Relaxed structures from a DFT study of C on Ga's site at the As core of the Frank partial of vacancy type in GaAs (F-43m)

They can include metastable forms and reference structures, such as a clean host or a free molecule. Learned potentials proposed many of the starting structures, and made any amorphous part.

The defect in the dipole's cell (As308CGa307, charge +1), relaxed in r2SCAN:
616
Lattice="21.3215 -21.2769 -1.8854 20.0624 21.2769 1.9412 0 0 16.0337" pbc="T T T"
Ga 10.257 -3.679 -0.058
Ga 26.361 -11.074 0.04
As 26.316 -8.61 0.044
Ga 28.555 -7.632 0.015
Ga 7.861 -6.668 0.039
As 28.528 -5.22 0.029
Ga 24.016 -4.553 0.047
As 7.893 -4.203 0.025
Ga 30.556 -3.871 0.046
Ga 3.345 -2.988 0.023
As 24.095 -2.116 0.039
Ga 29.533 -1.695 0.035
Ga 26.358 -1.23 0.026
Ga 12.627 -0.752 0.033
As 3.472 -0.515 0.028
As 19.108 -18.332 0.092
Ga 21.497 -17.578 0.092
As 21.606 -15.116 0.071
Ga 23.977 -14.359 0.057
Ga 16.956 -14.096 0.077
As 24.021 -11.89 0.056
As 17.016 -11.629 0.07
Ga 19.366 -10.948 0.067
Ga 12.439 -10.411 0.076
As 19.39 -8.495 0.06
As 12.451 -7.955 0.083
Ga 21.717 -7.759 0.057
Ga 14.816 -7.381 0.056
As 33.101 -7.354 0.073
Ga 35.312 -6.197 0.077
As 21.712 -5.311 0.051
As 14.838 -4.94 0.051
Ga 17.188 -4.327 0.055
As 35.292 -3.69 0.067
Ga 37.652 -2.824 0.064
As 17.233 -1.902 0.065
Ga 19.552 -1.168 0.056
As 37.712 -0.335 0.051
As 12.653 1.601 0.736
Ga 27.527 -14.411 1.949
As 27.54 -11.858 2.041
As 29.784 -8.161 2.031
Ga 25.175 -7.784 2.049
As 25.162 -5.33 2.047
Ga 27.419 -4.397 2.033
As 4.489 -3.86 2.033
Ga 6.873 -3.211 2.041
As 27.722 -1.962 2.034
Ga 22.991 -1.255 2.048
Ga 16.067 -1.06 2.043
As 7.122 -0.717 2.037
As 34.065 -0.286 2.047
Ga 4.76 0.259 2.014
Ga 31.867 1 2.032
As 22.974 1.175 2.039
As 16.213 1.34 2.037
Ga 25.287 1.946 2.033
Ga 18.496 2.114 2.034
As 4.906 2.731 1.992
As 32.154 3.481 2.022
Ga 7.253 3.572 1.996
Ga 34.541 4.037 2.025
As 25.291 4.354 2.021
As 18.491 4.544 2.005
As 11.429 4.938 1.954
Ga 27.639 4.922 2.019
Ga 13.898 5.317 2.021
Ga 20.797 5.308 2.009
As 7.565 6.009 1.985
As 34.66 6.523 2.013
As 27.727 7.354 2.006
As 14.174 7.711 1.994
As 20.843 7.746 1.992
Ga 30.107 7.857 2.008
Ga 23.163 8.474 1.997
Ga 16.408 8.636 1.995
As 9.735 9.986 1.996
As 30.133 10.314 1.999
As 23.192 10.915 1.987
As 16.339 11.07 1.98
Ga 11.815 11.478 1.987
Ga 25.533 11.588 1.99
Ga 18.645 11.889 1.981
As 25.56 14.032 1.978
As 18.65 14.34 1.968
Ga 20.988 15.104 1.972
As 21.039 17.559 1.96
As 22.673 -18.411 2.104
Ga 17.941 -17.48 2.096
As 25.142 -15.165 2.067
As 18.076 -15.003 2.081
Ga 20.442 -14.275 2.076
As 20.507 -11.811 2.068
As 13.56 -11.336 2.07
Ga 22.852 -11.056 2.058
Ga 15.913 -10.712 2.074
Ga 29.718 -10.63 2.092
As 22.861 -8.595 2.058
As 15.93 -8.257 2.07
As 8.963 -7.579 2.052
Ga 18.281 -7.62 2.066
Ga 11.312 -6.978 2.057
Ga 31.894 -6.737 2.076
As 18.295 -5.179 2.062
As 11.317 -4.49 2.053
Ga 20.614 -4.455 2.058
As 31.885 -4.233 2.061
Ga 13.717 -4.104 2.062
Ga 34.058 -2.904 2.064
As 20.679 -2.015 2.052
As 13.68 -1.69 2.06
Ga 38.952 0.468 2.054
C 10.387 8.186 2.173
As 12.613 1.679 3.237
As 10.782 7.208 3.755
Ga 14.974 2.172 3.94
As 19.965 20.88 3.948
Ga 26.328 -11.07 4.043
As 12.456 -7.939 4.039
Ga 28.535 -7.59 4.045
As 28.51 -5.189 4.046
Ga 3.346 -2.974 4.034
As 17.224 -1.885 4.038
Ga 29.529 -1.688 4.023
Ga 19.545 -1.159 4.04
As 3.48 -0.497 4.009
Ga 1.152 0.396 3.997
As 30.528 0.505 4.043
Ga 35.359 0.532 4.042
As 26.389 1.142 4.048
Ga 21.839 2.019 4.038
As 8.49 2.634 3.982
As 35.619 3.06 4.034
Ga 10.876 3.449 3.979
Ga 3.74 3.639 3.981
As 28.729 4.117 4.044
As 21.891 4.453 4.021
Ga 31.119 4.479 4.04
As 15.092 4.562 3.991
Ga 24.206 5.187 4.037
Ga 17.382 5.373 4.004
As 31.217 6.936 4.019
Ga 33.583 7.48 4.021
As 24.272 7.616 4.003
As 17.47 7.803 4.009
Ga 26.614 8.267 3.989
Ga 12.983 8.405 3.954
Ga 19.767 8.598 4.011
As 26.649 10.7 3.988
As 12.953 10.814 4.004
As 19.767 11.043 3.99
Ga 29.024 11.238 4
Ga 15.192 11.847 3.99
Ga 22.093 11.795 3.992
As 22.124 14.248 3.98
As 15.173 14.308 3.972
Ga 24.476 14.951 3.986
Ga 17.492 15.161 3.972
As 17.511 17.622 3.959
Ga 19.878 18.407 3.962
As 19.107 -18.334 4.105
Ga 21.494 -17.579 4.106
As 21.595 -15.117 4.087
Ga 23.957 -14.353 4.068
Ga 16.96 -14.1 4.085
As 24.001 -11.887 4.067
As 17.022 -11.633 4.076
Ga 19.374 -10.949 4.076
Ga 12.447 -10.396 4.059
As 26.312 -8.604 4.056
As 19.397 -8.496 4.07
Ga 21.725 -7.763 4.067
Ga 14.817 -7.362 4.078
As 33.078 -7.389 4.086
Ga 7.867 -6.652 4.06
Ga 35.287 -6.214 4.085
As 21.721 -5.314 4.062
As 14.833 -4.915 4.083
Ga 24.028 -4.56 4.059
Ga 17.185 -4.311 4.061
As 7.901 -4.181 4.062
Ga 30.55 -3.86 4.065
As 35.283 -3.699 4.069
Ga 37.643 -2.828 4.074
As 24.1 -2.122 4.056
Ga 26.366 -1.241 4.055
Ga 12.632 -0.669 4.058
As 37.709 -0.336 4.058
Ga 8.234 0.123 4.123
As 19.528 1.275 4.066
Ga 10.264 -3.641 4.153
As 10.326 -1.208 4.785
Ga 28.603 1.828 4.802
Ga 9.486 7.653 5.795
As 7.378 6.211 5.906
Ga 27.494 -14.306 6.044
As 4.471 -3.859 6.04
Ga 16.171 -1.002 6.05
Ga 4.66 0.347 6.019
Ga 31.927 0.879 6.045
As 22.924 1.165 6.041
Ga 25.209 1.906 6.039
Ga 18.344 2.13 6.044
As 4.956 2.831 5.985
As 32.153 3.417 6.032
Ga 7.379 3.651 5.985
Ga 34.528 4.028 6.038
As 25.324 4.336 6.027
As 18.471 4.554 6.028
Ga 13.868 5.129 6.006
Ga 27.659 5.058 6.025
Ga 20.785 5.296 6.024
As 34.662 6.515 6.028
As 27.712 7.454 6.014
As 14.013 7.569 5.974
As 20.869 7.737 6.009
Ga 30.11 7.877 6.017
Ga 23.182 8.479 6.01
Ga 16.276 8.558 5.989
As 9.563 10.106 6.001
As 30.142 10.33 6.007
As 23.201 10.919 5.997
As 16.313 11.014 5.991
Ga 11.703 11.415 5.988
Ga 25.546 11.577 6
Ga 18.622 11.863 5.992
As 25.571 14.029 5.992
As 18.64 14.322 5.978
Ga 20.981 15.099 5.98
As 21.04 17.557 5.968
As 22.693 -18.403 6.112
Ga 17.941 -17.479 6.106
As 25.144 -15.148 6.082
As 18.079 -15 6.095
Ga 20.446 -14.273 6.095
As 20.511 -11.81 6.084
As 27.503 -11.794 6.077
As 13.552 -11.315 6.075
Ga 22.856 -11.054 6.082
Ga 15.914 -10.723 6.078
Ga 29.666 -10.538 6.097
As 22.867 -8.594 6.075
As 15.934 -8.273 6.07
As 29.762 -8.091 6.076
Ga 25.183 -7.789 6.074
As 8.983 -7.584 6.059
Ga 18.28 -7.619 6.072
Ga 11.365 -7.092 6.067
Ga 31.892 -6.719 6.087
As 25.167 -5.334 6.068
As 18.29 -5.178 6.065
As 11.405 -4.657 6.062
Ga 20.609 -4.458 6.063
Ga 27.426 -4.406 6.074
As 31.883 -4.217 6.077
Ga 13.724 -3.961 6.066
Ga 6.832 -3.169 6.053
Ga 34.071 -2.916 6.074
As 20.647 -2.02 6.056
As 27.743 -1.97 6.064
As 13.811 -1.49 6.072
Ga 22.966 -1.265 6.055
As 6.915 -0.634 6.06
As 34.125 -0.315 6.057
Ga 38.957 0.465 6.064
As 15.991 1.404 6.064
As 12.007 3.562 6.143
As 10.365 -1.182 7.316
Ga 28.602 1.828 7.275
As 10.677 6.934 7.756
Ga 8.321 0.212 7.933
As 14.834 -4.924 8.046
As 7.913 -4.179 8.033
Ga 10.271 -3.618 7.963
Ga 3.355 -2.957 8.041
As 3.494 -0.471 8.047
Ga 1.159 0.403 8.032
As 30.524 0.504 8.043
As 26.388 1.145 8.034
As 19.531 1.275 8.022
Ga 21.84 2.019 8.041
As 8.577 2.83 8
As 35.621 3.056 8.043
Ga 3.77 3.653 7.992
As 28.728 4.123 8.011
Ga 10.673 4.41 8.006
As 15.083 4.542 8.048
As 21.89 4.454 8.032
Ga 31.12 4.48 8.019
Ga 24.205 5.187 8.013
Ga 17.365 5.364 8.044
As 31.218 6.937 8.019
Ga 33.58 7.495 8.024
As 24.272 7.616 8.02
As 17.45 7.795 7.989
Ga 12.809 8.253 7.951
Ga 26.614 8.266 8.038
Ga 19.749 8.594 7.997
As 12.895 10.709 7.967
As 26.649 10.698 8.015
As 19.766 11.04 7.995
Ga 29.022 11.237 8.011
Ga 15.13 11.792 7.981
Ga 22.091 11.794 7.998
As 22.121 14.247 7.986
As 15.151 14.273 7.972
Ga 24.471 14.95 7.989
Ga 17.473 15.145 7.977
As 17.506 17.614 7.965
Ga 19.878 18.409 7.97
As 19.987 20.884 7.958
As 19.114 -18.332 8.111
Ga 21.505 -17.574 8.113
As 21.614 -15.113 8.104
Ga 23.983 -14.345 8.105
Ga 16.959 -14.095 8.096
As 24.007 -11.882 8.1
As 17.023 -11.628 8.086
Ga 26.334 -11.063 8.11
Ga 19.374 -10.946 8.087
Ga 12.442 -10.406 8.09
As 26.318 -8.601 8.093
As 19.396 -8.493 8.078
As 12.454 -7.947 8.095
Ga 21.725 -7.76 8.08
Ga 28.553 -7.611 8.121
Ga 14.816 -7.368 8.06
As 33.076 -7.419 8.079
Ga 7.872 -6.651 8.053
Ga 35.279 -6.232 8.088
As 21.718 -5.311 8.07
As 28.519 -5.204 8.098
Ga 24.025 -4.56 8.073
Ga 17.183 -4.307 8.065
Ga 30.554 -3.868 8.095
As 35.282 -3.711 8.081
Ga 37.64 -2.835 8.082
As 24.097 -2.121 8.059
As 17.217 -1.881 8.073
Ga 29.533 -1.693 8.069
Ga 19.539 -1.159 8.067
Ga 26.361 -1.237 8.051
Ga 12.672 -0.573 8.084
As 37.708 -0.341 8.07
Ga 35.359 0.528 8.07
Ga 14.91 2.141 8.188
As 12.548 1.765 8.874
Ga 9.432 7.608 9.712
As 7.369 6.175 9.947
As 14.092 7.691 9.942
As 4.503 -3.846 10.041
Ga 6.889 -3.184 10.034
As 7.164 -0.671 10.006
Ga 4.807 0.309 10.025
As 22.971 1.177 10.047
Ga 25.284 1.948 10.046
As 4.968 2.809 10.012
As 32.155 3.479 10.039
Ga 7.367 3.6 9.995
Ga 34.541 4.038 10.043
As 25.289 4.355 10.034
As 18.489 4.545 10.048
Ga 27.638 4.921 10.035
Ga 20.793 5.309 10.038
As 34.662 6.523 10.03
As 27.73 7.354 10.024
As 20.837 7.747 10.017
Ga 30.11 7.857 10.025
Ga 23.159 8.478 10.018
Ga 16.338 8.617 9.98
As 9.547 10.054 9.956
As 30.137 10.314 10.014
As 23.198 10.92 10.005
As 16.324 11.054 9.984
Ga 11.696 11.374 9.953
Ga 25.539 11.596 10.008
Ga 18.63 11.883 9.992
As 25.571 14.042 9.994
As 18.647 14.336 9.982
Ga 20.988 15.11 9.987
As 21.048 17.568 9.977
As 22.693 -18.407 10.119
Ga 17.94 -17.48 10.111
As 25.183 -15.164 10.116
As 18.078 -15.002 10.101
Ga 20.446 -14.275 10.105
Ga 27.554 -14.329 10.103
As 20.506 -11.811 10.096
As 27.558 -11.828 10.121
As 13.56 -11.336 10.083
Ga 22.851 -11.054 10.104
Ga 15.912 -10.71 10.085
As 22.862 -8.594 10.089
As 15.929 -8.254 10.075
As 29.815 -8.229 10.117
Ga 25.179 -7.79 10.1
As 8.966 -7.581 10.063
Ga 18.278 -7.616 10.078
Ga 11.314 -6.974 10.068
Ga 31.901 -6.779 10.099
As 25.161 -5.334 10.084
As 18.291 -5.174 10.069
As 11.322 -4.487 10.061
Ga 20.609 -4.452 10.07
Ga 27.418 -4.4 10.098
As 31.897 -4.265 10.088
Ga 13.725 -4.104 10.063
Ga 34.057 -2.918 10.081
As 20.672 -2.012 10.06
As 27.716 -1.964 10.078
As 13.687 -1.7 10.056
Ga 22.984 -1.253 10.061
Ga 16.064 -1.052 10.074
As 34.063 -0.294 10.064
Ga 38.951 0.466 10.07
Ga 31.867 0.998 10.052
As 16.226 1.347 10.063
Ga 18.502 2.114 10.054
Ga 13.982 5.295 10.068
Ga 29.816 -10.728 10.196
As 11.563 4.793 10.375
As 12.721 1.535 11.403
As 10.87 6.905 11.532
Ga 12.895 8.341 11.92
As 12.455 -7.947 12.049
Ga 3.35 -2.974 12.036
Ga 29.532 -1.7 12.042
As 3.489 -0.494 11.997
Ga 1.159 0.399 12.007
Ga 15.031 2.16 11.999
As 8.538 2.562 12.008
Ga 3.77 3.637 12.015
As 21.898 4.453 12.041
As 31.217 6.934 12.035
Ga 33.582 7.48 12.036
As 24.272 7.617 12.019
As 17.413 7.806 12.016
Ga 26.615 8.268 12.005
Ga 19.725 8.595 12.022
As 26.651 10.7 12.004
As 12.899 10.768 11.967
As 19.758 11.042 12.001
Ga 29.026 11.237 12.014
Ga 15.141 11.809 11.979
Ga 22.087 11.796 12.005
As 15.158 14.28 11.976
As 22.127 14.251 11.992
Ga 24.48 14.958 11.997
Ga 17.477 15.148 11.983
As 17.507 17.613 11.972
Ga 19.875 18.407 11.975
As 19.966 20.883 11.962
As 19.109 -18.334 12.116
Ga 21.497 -17.581 12.12
As 21.611 -15.119 12.108
Ga 23.983 -14.36 12.118
Ga 16.954 -14.099 12.1
As 24.015 -11.893 12.108
As 17.014 -11.631 12.091
Ga 26.353 -11.095 12.128
Ga 19.364 -10.947 12.095
Ga 12.446 -10.401 12.071
As 26.328 -8.624 12.102
As 19.387 -8.494 12.084
Ga 21.713 -7.759 12.086
Ga 28.575 -7.648 12.116
As 33.096 -7.454 12.092
Ga 14.818 -7.374 12.088
Ga 7.862 -6.664 12.066
Ga 35.286 -6.238 12.093
As 21.709 -5.31 12.077
As 28.531 -5.233 12.095
As 14.837 -4.934 12.085
Ga 24.013 -4.553 12.079
Ga 17.187 -4.32 12.076
As 7.896 -4.195 12.058
Ga 30.555 -3.876 12.086
As 35.286 -3.716 12.08
Ga 37.644 -2.834 12.087
As 24.089 -2.116 12.071
As 17.231 -1.896 12.056
Ga 19.549 -1.163 12.057
Ga 26.352 -1.231 12.074
Ga 12.658 -0.786 12.104
As 37.707 -0.34 12.072
Ga 8.232 0.064 12.13
As 30.529 0.496 12.06
Ga 35.357 0.527 12.057
As 26.384 1.149 12.064
As 19.546 1.27 12.078
Ga 21.851 2.019 12.053
As 35.619 3.057 12.05
Ga 10.978 3.159 12.102
As 28.73 4.113 12.058
Ga 31.12 4.478 12.055
As 15.083 4.556 12.085
Ga 24.211 5.189 12.054
Ga 17.377 5.373 12.056
Ga 10.261 -3.68 12.167
As 10.327 -1.26 12.805
Ga 28.604 1.822 12.816
Ga 9.841 6.407 13.733
As 9.815 9.64 13.949
Ga 29.872 -10.842 13.995
As 4.454 -3.883 14.049
As 6.885 -0.712 14.045
Ga 4.637 0.288 14.036
As 4.944 2.757 14.019
As 32.152 3.415 14.047
Ga 7.374 3.458 14.026
As 25.329 4.34 14.043
Ga 27.664 5.056 14.04
Ga 20.798 5.298 14.045
As 7.413 5.976 13.993
As 34.658 6.515 14.043
As 27.712 7.452 14.029
As 13.952 7.665 14.004
As 20.855 7.738 14.014
Ga 30.11 7.876 14.032
Ga 23.172 8.478 14.02
Ga 16.249 8.587 14.015
As 30.141 10.328 14.022
As 23.195 10.917 14.01
As 16.301 11.035 13.992
Ga 11.665 11.322 13.98
Ga 25.54 11.571 14.014
Ga 18.616 11.868 14
As 25.565 14.022 14.003
As 18.64 14.325 13.989
Ga 20.981 15.099 13.992
As 21.043 17.559 13.979
As 22.682 -18.416 14.124
Ga 17.939 -17.48 14.119
As 25.197 -15.182 14.102
As 18.073 -15.001 14.106
Ga 20.439 -14.276 14.105
As 27.597 -11.907 14.104
As 20.503 -11.811 14.098
As 13.547 -11.316 14.092
Ga 22.847 -11.054 14.1
Ga 15.907 -10.724 14.096
As 22.857 -8.592 14.088
As 15.928 -8.275 14.089
As 29.844 -8.306 14.093
Ga 25.17 -7.782 14.083
As 8.975 -7.591 14.073
Ga 18.274 -7.624 14.089
Ga 11.361 -7.119 14.081
Ga 31.898 -6.782 14.08
As 25.16 -5.327 14.079
As 18.286 -5.186 14.082
As 11.407 -4.693 14.075
Ga 20.603 -4.46 14.081
Ga 27.418 -4.393 14.075
As 31.897 -4.263 14.083
Ga 13.737 -4.03 14.087
Ga 6.817 -3.225 14.056
Ga 34.073 -2.933 14.083
As 20.648 -2.022 14.073
As 27.735 -1.96 14.068
As 13.839 -1.577 14.096
Ga 22.962 -1.262 14.072
Ga 16.19 -1.037 14.079
As 34.124 -0.323 14.071
Ga 38.959 0.464 14.075
Ga 31.928 0.877 14.059
As 22.928 1.166 14.06
As 16.052 1.374 14.084
Ga 25.21 1.912 14.056
Ga 18.392 2.123 14.066
Ga 34.527 4.028 14.052
As 11.45 4.473 14.142
As 18.487 4.549 14.055
Ga 13.836 5.252 14.056
Ga 27.616 -14.446 14.227
As 10.314 -1.259 15.33
Ga 28.604 1.827 15.29
Ga 8.217 0.065 15.969
Ga 1.151 0.392 16.046
Ga 3.756 3.622 16.02
As 28.729 4.121 16.028
As 21.903 4.451 16.047
Ga 31.12 4.48 16.035
Ga 24.215 5.187 16.031
Ga 17.354 5.374 16.045
As 31.215 6.937 16.035
Ga 33.577 7.494 16.04
As 24.269 7.615 16.031
As 17.441 7.805 16
Ga 19.746 8.592 16.008
As 26.644 10.694 16.03
As 12.935 10.807 15.998
As 19.756 11.037 16.006
Ga 29.017 11.232 16.025
Ga 15.18 11.839 16.004
Ga 22.083 11.786 16.012
As 22.111 14.237 16.001
As 15.171 14.304 15.991
Ga 24.46 14.932 16.001
Ga 17.491 15.16 15.992
As 17.514 17.624 15.98
Ga 19.885 18.411 15.982
As 19.99 20.884 15.967
As 30.526 0.502 16.057
Ga 35.359 0.527 16.082
As 26.388 1.151 16.05
As 19.548 1.265 16.051
Ga 21.853 2.017 16.065
As 8.495 2.556 16.075
As 35.619 3.055 16.057
As 15.043 4.571 16.051
Ga 26.612 8.263 16.05
Ga 12.938 8.399 16.083
Ga 14.999 2.176 16.155
Ga 10.896 3.307 16.204
As 10.787 7.143 16.68
